Calculated properties

Crystal, Space group, System, Method, Remark, Relative energy vs. the P-3m1 ordering with 29% heteroatomic pairs [meV/atom]
trigonal Ge2Au2Te5, "P-3m1, no. 164", P-3m1 order with 0% unlike pairs, rVV10, doubtful, -1.193